Simulation summary

LiAg3 in I4/mmm / PBEsol / computed energy gap: 0.00 eV
Ge5SiN8 in R-3m, +2.25% biaxial strain in the (11-20) plane, other dimensions held / HSE06@PBE / computed energy gap: 2.65 eV
ZrPtSi in F-43m / PBEsol0 / computed energy gap: 2.64 eV
fluorite HfO2 / HSE06 / computed energy gap: 5.35 eV; vs experiment: HfO2 (monoclinic, P21/c): band gap = 5.8 eV